| Compound | Symmetry | System | Method | Calculated band gap [eV] |
|---|---|---|---|---|
| NbSn₂TeS₃Se₂ | Cm, #8 | - | HSE06+D3(BJ) | 0.00 |
| Sc₈Ir₂Cu₃AuIn₂ | Pm, #6 | - | HISS+SOC | 0.00 |
| Mg4Ag5Zn | - | (110) film, about 9 Å thick, with In for the outermost Mg | HSE06 | 0.00 |
| AlBAs₂(112̄0) | R3m, #160 | 5.5 Å slab | PBEsol | 0.00 |